Calculated properties

Q: What does LAK on r²SCAN geometries give for an In atom (bonded to 6 O; 3.80 Å from the defect) at an O vacancy (charge 0; the missing O was bonded to 2 In and 2 Zn; nearest metals In at 1.7 Å, In at 2.0 Å, Zn at 2.1 Å, Zn at 2.5 Å and In at 3.6 Å) in amorphous In-Zn oxide (In:Zn = 1:1) (remark: such values missed their lab check, which had only other elements; a learned potential made the glass)?
A: The indium-115 quadrupolar coupling C_Q is -188 MHz.

Task: estimate the r2SCAN meta-GGA result for an In atom (bonded to 4 O; 3.06 Å from the defect) at interstitial H (charge +1; as a hydroxyl; nearest metals In at 2.5 Å, Ga at 2.5 Å, Zn at 2.9 Å, In at 2.9 Å and In at 3.1 Å) in amorphous phase of In-Ga-Zn-O with 5:1:3 cation stoichiometry (remark: such values missed their lab check, which had only other elements; a learned potential made the glass; includes a lasting rearrangement of the glass).
Answer: indium-115 quadrupolar coupling C_Q 250 MHz and electric field gradient asymmetry parameter 0.62

Task: estimate the LAK on r²SCAN geometries result for an In atom (bonded to 5 O; 3.91 Å from the defect) at an O vacancy holding one H (charge -1; as H on metal; the missing O was bonded to 1 In and 2 Ga; nearest metals Ga at 1.8 Å, In at 2.4 Å, Ga at 2.8 Å, In at 3.4 Å and Ga at 3.5 Å) in amorphous phase of In-Ga-Zn-O with 3:2:1 cation stoichiometry (remark: such values missed their lab check, which had only other elements; a learned potential made the glass; it may ionize in a larger cell; metals trap two of the electrons, and in HSE06 such forms are almost never as stable as charge +1).
Answer: indium-115 quadrupolar coupling C_Q 240 MHz

Task: estimate the HSE06 on r²SCAN geometries result for an In atom (bonded to 6 O; 2.42 Å from the defect) at an O vacancy with one H 4.2 Å away (charge -1; as H on metal; the missing O was bonded to 1 In and 2 Ga; the metals nearest to the vacant site are Zn at 1.7 Å, In at 1.8 Å, In at 2.3 Å, In at 2.4 Å and Ga at 3.5 Å) in amorphous In-Ga-Zn oxide (In:Ga:Zn = 4:1:1) (remark: such values missed their lab check, which had only other elements; a learned potential made the glass; metals trap two of the electrons, and in HSE06 such forms are almost never as stable as charge +1).
Answer: indium-115 quadrupolar coupling C_Q 129 MHz

Task: estimate the LAK on r²SCAN geometries result for an In atom (bonded to 6 O at 2.11 to 2.25 Å) (the higher in coupling of 2 such) in amorphous phase of In-Ga-Zn-O with 10:1:1 cation stoichiometry (defect-free, quenched sample 5) (remark: such values missed their lab check, which had only other elements; a learned potential made the glass).
Answer: indium-115 quadrupolar coupling C_Q 151 MHz

Task: estimate the r2SCAN meta-GGA result for an In atom (bonded to 5 O and 1 H; to 5 O without the defect; 2.38 Å from the defect) at two interstitial H from a split H2 (charge 0; as one H on metal and a hydroxyl; the metals nearest to either H are In at 1.9 Å, In at 2.4 Å, Ga at 2.4 Å, In at 2.5 Å and In at 2.9 Å) in amorphous In-Ga-O with In:Ga = 3:1 (remark: such values missed their lab check, which had only other elements; a learned potential made the glass).
Answer: indium-115 quadrupolar coupling C_Q 250 MHz and electric field gradient asymmetry parameter 0.75

Task: estimate the LAK on r²SCAN geometries result for an In atom (bonded to 6 O; 2.61 Å from the defect) at interstitial H (charge -1; as a hydroxyl; nearest metals Zn at 2.6 Å, In at 2.6 Å, In at 2.9 Å, In at 2.9 Å and In at 3.0 Å) in amorphous phase of In-Ga-Zn-O with 2:1:2 cation stoichiometry (remark: such values missed their lab check, which had only other elements; a learned potential made the glass; it may ionize in a larger cell; metals trap two of the electrons, and in HSE06 such forms are almost never as stable as charge +1).
Answer: indium-115 quadrupolar coupling C_Q -90 MHz

Q: What does r2SCAN meta-GGA give for an In atom (bonded to 5 O and 1 H; to 6 O without the defect; 2.21 Å from the defect) at an O vacancy holding one H (charge +1; as H on metal; the missing O was bonded to 2 In and 2 Zn; nearest metals Zn at 1.9 Å, In at 2.2 Å, In at 2.4 Å, Zn at 2.7 Å and Zn at 3.6 Å) in amorphous In-Zn-O with In:Zn = 1:5 (remark: such values missed their lab check, which had only other elements; a learned potential made the glass)?
A: The indium-115 quadrupolar coupling C_Q is -298 MHz and the electric field gradient asymmetry parameter is 0.77.

Q: What does r2SCAN meta-GGA give for an In atom (bonded to 6 O; 2.52 Å from the defect) at an O vacancy holding one H (charge +1; as H on metal; the missing O was bonded to 4 In; nearest metals In at 2.3 Å, In at 2.4 Å, In at 2.5 Å, In at 2.5 Å and In at 3.0 Å) in glassy In2O3 (remark: such values missed their lab check, which had only other elements; a learned potential made the glass)?
A: The indium-115 quadrupolar coupling C_Q is 174 MHz and the electric field gradient asymmetry parameter is 0.49.

Q: What does HSE06 on r²SCAN geometries give for an In atom (bonded to 6 O; 3.32 Å from the defect) at interstitial H (charge -1; as H on metal; nearest metals Zn at 1.7 Å, In at 2.0 Å, Zn at 2.5 Å, Zn at 3.2 Å and In at 3.3 Å) in amorphous In-Zn oxide (In:Zn = 5:1) (remark: such values missed their lab check, which had only other elements; a learned potential made the glass; usually not the lowest form at this charge)?
A: The indium-115 quadrupolar coupling C_Q is 128 MHz.

Q: What does HSE06 on r²SCAN geometries give for an In atom (bonded to 5 O; 3.29 Å from the defect) at an O vacancy with one H 2.4 Å away (charge -1; as H on metal; the missing O was bonded to 1 In and 3 Zn; the metals nearest to the vacant site are In at 1.7 Å, Zn at 1.8 Å, Zn at 2.0 Å, Zn at 2.3 Å and In at 3.3 Å) in amorphous In-Zn-O with In:Zn = 1:3 (remark: such values missed their lab check, which had only other elements; a learned potential made the glass; it may ionize in a larger cell; metals trap two of the electrons, and in HSE06 such forms are almost never as stable as charge +1)?
A: The indium-115 quadrupolar coupling C_Q is 338 MHz.

Task: estimate the HSE06 on r²SCAN geometries result for an In atom (bonded to 6 O; 3.33 Å from the defect) at an O vacancy (charge +2; the missing O was bonded to 4 In; nearest metals In at 2.1 Å, In at 2.3 Å, In at 2.5 Å, In at 2.6 Å and In at 3.3 Å) in amorphous In-Zn-O with In:Zn = 2:1 (remark: such values missed their lab check, which had only other elements; a learned potential made the glass).
Answer: indium-115 quadrupolar coupling C_Q 221 MHz

Task: estimate the r2SCAN meta-GGA result for an In atom (bonded to 5 O and 1 H; to 6 O without the defect; 1.88 Å from the defect) at an O vacancy with two H 3.6 and 3.9 Å away (charge +2; as one H on metal and a hydroxyl; the missing O was bonded to 1 In and 3 Zn; the metals nearest to the vacant site are Zn at 1.7 Å, Zn at 2.2 Å, Zn at 2.2 Å, In at 2.5 Å and Zn at 3.0 Å) in amorphous In-Ga-Zn oxide (In:Ga:Zn = 2:1:3) (remark: such values missed their lab check, which had only other elements; a learned potential made the glass).
Answer: indium-115 quadrupolar coupling C_Q -75 MHz and electric field gradient asymmetry parameter 0.83

Q: What does r2SCAN meta-GGA give for an In atom (bonded to 5 O; 3.08 Å from the defect) at interstitial H (charge -1; as H on metal; nearest metals Zn at 1.7 Å, Ga at 1.9 Å, Ga at 2.8 Å, In at 2.8 Å and Zn at 2.9 Å) in amorphous phase of In-Ga-Zn-O with 1:3:6 cation stoichiometry (remark: such values missed their lab check, which had only other elements; a learned potential made the glass; usually not the lowest form at this charge)?
A: The indium-115 quadrupolar coupling C_Q is 109 MHz and the electric field gradient asymmetry parameter is 0.37.

Task: estimate the LAK on r²SCAN geometries result for an In atom (bonded to 4 O at 2.02 to 2.10 Å) in amorphous In-Ga oxide (In:Ga = 1:2) (defect-free, quenched sample 7) (remark: such values missed their lab check, which had only other elements; a learned potential made the glass).
Answer: indium-115 quadrupolar coupling C_Q -284 MHz

Task: estimate the r2SCAN meta-GGA result for an In atom (with a share of the trapped electrons; neighbours O at 2.12, 2.12, 2.22 and 2.51 Å; nearest metal In at 2.89 Å; 4.39 Å from the defect) at interstitial H (charge -1; as a hydroxyl; nearest metals Zn at 2.6 Å, In at 2.7 Å, In at 3.0 Å, In at 3.1 Å and In at 3.1 Å) in amorphous phase of In-Ga-Zn-O with 2:1:1 cation stoichiometry (remark: such values missed their lab check, which had only other elements; a learned potential made the glass; metals trap two of the electrons, and in HSE06 such forms are almost never as stable as charge +1; includes a lasting rearrangement of the glass).
Answer: indium-115 quadrupolar coupling C_Q -246 MHz and electric field gradient asymmetry parameter 0.83

Q: What does LAK on r²SCAN geometries give for an In atom (bonded to 5 O at 2.12 to 2.22 Å) in amorphous In-Ga-Zn oxide (In:Ga:Zn = 3:1:1) (defect-free, quenched sample 5) (remark: such values missed their lab check, which had only other elements; a learned potential made the glass)?
A: The indium-115 quadrupolar coupling C_Q is -194 MHz.

Task: estimate the HSE06 on r²SCAN geometries result for an In atom (bonded to 5 O; to 6 O without the defect; 3.99 Å from the defect) at interstitial H (charge -1; as a hydroxyl; nearest metals Ga at 2.6 Å, In at 2.6 Å, In at 2.6 Å, Ga at 3.1 Å and In at 3.2 Å) in amorphous In-Ga oxide (In:Ga = 1:1) (remark: such values missed their lab check, which had only other elements; a learned potential made the glass; it may ionize in a larger cell; metals trap two of the electrons, and in HSE06 such forms are almost never as stable as charge +1; includes a lasting rearrangement of the glass).
Answer: indium-115 quadrupolar coupling C_Q 306 MHz

Task: estimate the LAK on r²SCAN geometries result for an In atom (bonded to 6 O; 3.97 Å from the defect) at an O vacancy with one H 3.3 Å away (charge -1; as H on metal; the missing O was bonded to 3 In and 1 Zn; the metals nearest to the vacant site are In at 1.7 Å, In at 2.1 Å, In at 2.5 Å, In at 2.7 Å and Zn at 3.7 Å) in amorphous phase of In-Ga-Zn-O with 3:1:2 cation stoichiometry (remark: such values missed their lab check, which had only other elements; a learned potential made the glass; it may ionize in a larger cell; metals trap two of the electrons, and in HSE06 such forms are almost never as stable as charge +1).
Answer: indium-115 quadrupolar coupling C_Q -263 MHz

Task: estimate the HSE06 on r²SCAN geometries result for an In atom (with a share of the trapped electrons; neighbours O at 2.16, 2.23, 2.25, 2.41 and 2.43 Å; nearest metal Zn at 2.91 Å; 1.75 Å from the defect) at an O vacancy holding one H (charge -1; as H on metal; the missing O was bonded to 3 In; nearest metals In at 1.7 Å, In at 1.7 Å, In at 2.2 Å, Zn at 3.1 Å and Zn at 3.3 Å) in amorphous InGaZnO4 of low density (4.75 g/cm³) (remark: such values missed their lab check, which had only other elements; a learned potential made the glass; it may ionize in a larger cell; metals trap two of the electrons, and in HSE06 such forms are almost never as stable as charge +1).
Answer: indium-115 quadrupolar coupling C_Q 196 MHz and electric field gradient asymmetry parameter 0.51

Task: estimate the r2SCAN meta-GGA result for an In atom (bonded to 6 O; to 5 O without the defect; 3.79 Å from the defect) at interstitial H (charge -1; as H on metal; nearest metals In at 1.7 Å, In at 3.0 Å, Ga at 3.1 Å, Ga at 3.3 Å and Ga at 3.6 Å) in amorphous In-Ga-Zn oxide (In:Ga:Zn = 2:3:1) (remark: such values missed their lab check, which had only other elements; a learned potential made the glass; usually not the lowest form at this charge).
Answer: indium-115 quadrupolar coupling C_Q -315 MHz and electric field gradient asymmetry parameter 0.40

Q: What does LAK on r²SCAN geometries give for an In atom (bonded to 4 O; to 5 O without the defect; 2.84 Å from the defect) at an O vacancy (charge 0; the missing O was bonded to 1 In and 3 Zn; nearest metals Zn at 1.5 Å, Zn at 1.7 Å, Zn at 1.8 Å, In at 2.8 Å and In at 2.9 Å) in amorphous In-Zn-O with In:Zn = 1:2 (remark: such values missed their lab check, which had only other elements; a learned potential made the glass; the sign means little, as η is near 1)?
A: The indium-115 quadrupolar coupling C_Q is -88 MHz.

Q: What does HSE06 on r²SCAN geometries give for an In atom (bonded to 5 O; 3.87 Å from the defect) at an O vacancy holding two H (charge 0; as two H on metals; the missing O was bonded to 4 In; nearest metals In at 2.2 Å, In at 2.2 Å, In at 2.3 Å, In at 2.4 Å and Ga at 3.7 Å) in amorphous In-Ga-O with In:Ga = 2:1 (remark: such values missed their lab check, which had only other elements; a learned potential made the glass)?
A: The indium-115 quadrupolar coupling C_Q is -146 MHz.

Q: What does LAK on r²SCAN geometries give for an In atom (bonded to 5 O; 3.97 Å from the defect) at interstitial H (charge -1; as a hydroxyl; nearest metals Zn at 2.4 Å, Zn at 2.4 Å, In at 2.6 Å, In at 2.7 Å and Ga at 3.1 Å) in amorphous phase of In-Ga-Zn-O with 5:1:6 cation stoichiometry (remark: such values missed their lab check, which had only other elements; a learned potential made the glass; it may ionize in a larger cell; metals trap two of the electrons, and in HSE06 such forms are almost never as stable as charge +1)?
A: The indium-115 quadrupolar coupling C_Q is 265 MHz.